{"formula": "Ag₃CuF₇", "sg": "No. 8", "xc": "HSE", "calculated electronic band gap [eV]": 0.09}
{"formula": "Y₇Sn₃C₂", "sg": "No. 139", "xc": "r²SCAN", "E_form [eV/atom]": -0.81}
{"formula": "Ti11Rh9Pt4", "sg": "Cmmm", "xc": "r²SCAN", "magnetization [T]": 0.043, "spin polarisation P(EF) [%]": -7}
{"formula": "Zn₂Cr₂O₇", "sg": "No. 15", "xc": "r²SCAN+U", "absolute value of the nuclear quadrupole coupling constant of chromium [MHz]": 11.3, "highest nuclear quadrupole resonance frequency of chromium [MHz]": 6.52}
{"formula": "ZrVAs", "sg": "No. 11", "xc": "r²SCAN", "number of 4d electrons per zirconium atom in filled states": 3.3, "centroid of the occupied Zr 4d PDOS (EF = 0) [eV]": -2.56, "number of 3d electrons per vanadium atom in filled states": 4.0, "centroid of the occupied V 3d PDOS (EF = 0) [eV]": -1.80, "number of 4s electrons per arsenic atom in filled states": 1.5, "centroid of the occupied As 4s PDOS (EF = 0) [eV]": -12.39}
{"formula": "Ac4Co3FeO12", "sg": "P-1", "xc": "r²SCAN+U shifted to the HSE06 gap", "c-axis refractive index at 589 nm": 2.81, "refractive index at 589 nm in a direction 42° from the a axis": 3.21, "RI at 589 nm (vibration direction 42° from b)": 3.22}
{"formula": "MgGa₂O₄", "sg": "No. 8", "xc": "r²SCAN with spin–orbit coupling", "r2SCAN band gap with spin-orbit coupling [eV]": 3.38}
{"formula": "LiZnCrF₆", "sg": "No. 163", "xc": "r²SCAN+U", "μ_Cr [μ_B]": 2.41}
{"formula": "VMo₅Al₂", "sg": "No. 115", "xc": "r²SCAN", "modulus of rigidity [GPa]": 126, "Young modulus [GPa]": 319, "Poisson ratio": 0.27, "volumetric mass density [g/cc]": 8.16, "modulus of hydrostatic compression [GPa]": 228, "A^U": 0.16}
{"formula": "Sc₅As₂Se₂", "sg": "No. 64", "xc": "r²SCAN", "elastic constant C11 [GPa]": 173, "elastic constant C12 [GPa]": 48.6, "elastic constant C13 [GPa]": 51.3, "elastic constant C22 [GPa]": 152, "elastic constant C23 [GPa]": 29.2, "elastic constant C33 [GPa]": 147}
{"formula": "HfPd2Ga2", "sg": "Pmmn", "xc": "r²SCAN", "electronic DOS at the Fermi energy [per eV per atom]": 0.42}
{"formula": "Sr₆Au(CN₂)₂N₃", "sg": "No. 18", "xc": "r²SCAN", "modulus of rigidity [GPa]": 28.3, "Young modulus [GPa]": 73.9, "Poisson ratio": 0.30, "volumetric mass density [g/cc]": 4.94, "modulus of hydrostatic compression [GPa]": 62.0, "A^U": 0.40}